DFT results

formula; symmetry; system; theory; remark; misfit volume per Pd solute atom with respect to the pure host [Å3]
W (tungsten); Im-3m; ordered alloy with palladium at a site fraction x = 1/16 on the tungsten sublattice, neutral W15Pd supercell, space group Pm-3m; r2SCAN meta-GGA; good to about 1 Å³; -0.5